Computed values

Within r2SCAN on r2SCAN+rVV10 geometries, a surface Si atom (bonded to 3 O, and to F of the adsorbate; 1.2 Å below the adsorbate-free surface's top heavy atom) beside reacted F2 (split into 2 × F (on Si)) on dried a-SiO<sub>2</sub> with strained, exposed Si atoms and 1.4 free OH groups per nm² (at a coverage of 0.69/nm²) (remark: one small patch, and a learned potential made the glass; the surface is metastable, as it has a lower form; other products may be lower) is found to have a Bader charge on Si in the ground state of 3.22 e and a Bader charge of Si with the core hole (hole charge included) of 3.48 e.